Formula; Symmetry; Theory; Free f ion's effective moment at 300 K [μB]
neodymium oxide; P-3m1; the free ion's multiplets; 3.7